Simulation summary

Q: What does DFT-r2SCAN give for IrAgF7 (C2/m)?
A: The formation energy is -1.5 eV per atom.

Task: estimate the DFT-PBE result for Ga4Ni4Ca3 (I-43m).
Answer: formation energy -0.5 eV per atom

Q: What does DFT-r2SCAN give for NaF (Cmmm)?
A: The formation energy is -2.9 eV per atom.
As measured, NaF (villiaumite, Fm-3m) has a formation enthalpy of -576.6 kJ/mol.

Q: What does DFT-r2SCAN give for SrIrPtSnSi (P4/nmm)?
A: The formation energy is -0.9 eV per atom.

Q: What does DFT-r2SCAN give for GdPd5Ag2 (Immm)?
A: The formation energy is -0.4 eV per atom.

Q: What does r2SCAN+rVV10 give for KRb3Se2 (P21/m)?
A: The formation energy is -1.3 eV per atom.

Q: What does r2SCAN+D4 give for monoclinic Ag2CO3?
A: The formation energy is -0.9 eV per atom.
Experiment gives it a formation enthalpy of -505.8 kJ/mol (298 K).

Q: What does DFT-HSE06 give for Zn2SrAs2 (P-3m1)?
A: The formation energy is -0.8 eV per atom.

Q: What does DFT-r2SCAN give for TlBF4 (Pnma)?
A: The formation energy is -2.8 eV per atom.

Q: What does DFT-PBE give for FeTbH3 (Pm-3m)?
A: The formation energy is -0.4 eV per atom.

Q: What does r2SCAN+U give for CoBi2O2F4 (P-1)?
A: The formation energy is -2.1 eV per atom.

Task: estimate the DFT-r2SCAN result for CoMnGe (Pnma).
Answer: formation energy -0.2 eV per atom